DFT results

Task: estimate the transition-state theory on rev-vdW-DF2//r2SCAN+rVV10 result for the reaction [C4H7O]* + MoOCl4 → Cl* + [C4H7O]MoOCl3* at a full inhibitor layer of butanal (bound by butanal → C4H7O* + ½ H2; 4.0 per nm²) on clean W(110) (1.48 nm² cell, gas at 10 Pa) (remark: not checked against measurements; from a constrained structure, not a true saddle; the adsorbed precursor is ionized, so this holds only at about one per cell; the top may be a constrained point on the way into the layer; with estimated vibrations).
Answer: Arrhenius activation energy for reaction from the adsorbed state (400 °C) 0.34 eV, log10 of the forward rate constant from the adsorbed state (s⁻¹) at 400 °C 9.6 and log₁₀ of the forward reaction rate per surface site (s⁻¹) at 400 °C, back reaction ignored 3.7

Q: What does transition-state theory on rev-vdW-DF2//r2SCAN+rVV10 give for the reaction aniline → C6H6N* + H* (by C-H scission, on the surface's metal atoms) on (0001)-oriented Ru with a (2×2) superstructure of hcp-bound O (one O per four surface Ru atoms) (1.01 nm² cell, gas at 10 Pa) (remark: this method missed its lab check on sticking probabilities)?
A: The Arrhenius activation energy for reaction from the adsorbed state (250 °C) is 0.93 eV, the log10 of the forward rate constant from the adsorbed state (s⁻¹) at 250 °C is 3.7, the log10(k_−1/s⁻¹) for the reverse step at 250 °C is 7.6 and the log10 of the reactive sticking coefficient at 250 °C is -0.6.